First-principles data

When C14H14Cl2ZnN2O (P-1) (on the lattice of C14H14Cl2HgN2O) is calculated with PBEsol+D3(BJ) (remark: doubtful), the hole effective mass (harmonic mean over directions) is 2.583 m0.
When Hg2Zn5S7 (I-4m2) is calculated with DFT (PBEsol), the hole effective mass (harmonic mean over directions) is 0.344 m0, the shear modulus (VRH average) is 27.20 GPa, the Hill-averaged Young's modulus is 72.57 GPa, the C11 is 116.1 GPa and the C12 is 38.02 GPa.